Computed values

compound  case  theory  mean adsorption energy per adsorbate (negative if bound) (0.9 per nm²) [eV]  mean adsorption energy per adsorbate (negative if bound) (3.6 per nm²) [eV]  mean adsorption energy per adsorbate (negative if bound) (5.3 per nm²) [eV]  mean adsorption energy per adsorbate (negative if bound) (7.1 per nm²) [eV]  mean adsorption energy per adsorbate (negative if bound) (8.9 per nm²) [eV]  mean adsorption energy per adsorbate (negative if bound) (10.7 per nm²) [eV]
an adlayer of NO on Mo(110)  1.12 nm² cell  r2SCAN+rVV10//rev-vdW-DF2  -3.96  -4.05  -3.86  -3.62  -3.24  -2.99